{"formula": "Si", "case": "Te on a lattice site next to Bi on a lattice site, charge 0, spin 1/2, about C3v symmetry, nucleus: Si with 4 Si at 2.36 Å, 4.48 Å from the atom with the most spin, mean of 3 alike, the lower in isotropic coupling's size of 2 such", "xc": "r2SCAN on HSE06 geometries", "remark": "probably depends on the cell's size", "net spin on the atom (in its Voronoi cell) [electrons]": 0.002}
{"formula": "pristine Pt(111)", "case": "surface Pt atom (bonded to H and 9 Pt; level with the adsorbate-free surface's top heavy atom; one of 2 alike) beside reacted SiHMe3 (split into C3H9Si (on Pt) and H (on Pt)), surface concentration Γ = 0.94 nm⁻²", "xc": "r2SCAN ΔSCF on r2SCAN+rVV10 geometries", "remark": "its lab check passed, but had no case like this; other products may be lower", "core-level Pt 4f7/2 binding energy (from the Fermi level, calibrated to one measured line) [eV]": 70.89, "core-level Pt 4f7/2 binding-energy shift (relative to the substrate's own line) [eV]": -0.17, "initial-state part of the Pt 4f7/2 shift (relative to the substrate's own line) [eV]": -0.40, "final-state (screening) part of the Pt 4f7/2 shift (relative to the substrate's own line) [eV]": 0.23}